Calculated properties

crystal	space group	case	functional	result
Li2Mg2BiAs	P-4m2	Sn substituting for Bi, 25% Sn	r2SCAN meta-GGA	lattice constant a 4.506 Å; lattice constant c 6.595 Å; mean distance from the doped site to its 8 nearest neighbours 2.827 Å; change in volume per atom -0.724 %
plumboselite (Pb3SeO5)	-	Te_{Se} center, 1 out of 4	r2SCAN+rVV10	lattice constant a 10.61 Å; lattice constant b 10.70 Å; lattice constant c 5.733 Å; mean distance from the doped site to its 3 nearest neighbours 1.871 Å; change in volume per atom 1.417 %
CdHg2Te3	Cc	-	r2SCAN meta-GGA	lattice constant a 8.044 Å; lattice constant b 13.93 Å; lattice constant c 8.048 Å; density 7.006 g/cm³; mean distance to the nearest neighbour 2.841 Å; β of the conventional cell 109.5 °
HfPt3Se5Te3	P3m1	Sb substituting for Se (site 4 of 5), 1 in 15	r2SCAN+D3(BJ)	lattice constant a 3.839 Å; lattice constant c 22.17 Å; mean distance from the doped site to its 3 nearest neighbours 2.630 Å; change in volume per atom 0.214 %
Ga5IrZr	P4/mmm	-	r2SCAN meta-GGA	lattice constant a 4.228 Å; lattice constant c 6.677 Å
Fe2ScSr3O9	P-3m1	La_{Sr} center (site 2 of 2), 1 out of 9	r2SCAN meta-GGA	lattice constant a 5.504 Å; lattice constant c 6.743 Å; mean distance from the doped site to its 12 nearest neighbours 2.711 Å; change in volume per atom 0.650 %
TlRuF6	R-3	Ir_{Ru} center, 1 out of 4	r2SCAN meta-GGA	lattice constant a 5.518 Å; lattice constant c 15.49 Å; mean distance from the doped site to its 6 nearest neighbours 1.891 Å; change in volume per atom -0.129 %
SnIn2La	P4/mmm	-	r2SCAN meta-GGA	lattice constant a 4.703 Å; lattice constant c 4.940 Å